Within transition-state theory on r²SCAN+rVV10, the reaction Al(CH3)3(g) → Al(CH3)2* + CH3* (dissociative adsorption; Al(CH3)2 goes to the N atom and CH3 to the Ga atom) at two top atoms that face each other across a trough (bare Ga and bare N) on clean (10-10) surface of GaN (in-plane supercell area 1.32 nm²) (remark: this method missed its lab check on barriers) is found to have a log10 of the rate constant of crossing the barrier in s⁻¹ (from the adsorbed state, 700 °C) of 11.6, a log10 of the rate constant of crossing the barrier in s⁻¹ (from the adsorbed state, 900 °C) of 11.7 and a log10 of the rate constant of crossing the barrier in s⁻¹ (from the adsorbed state, 1100 °C) of 11.7.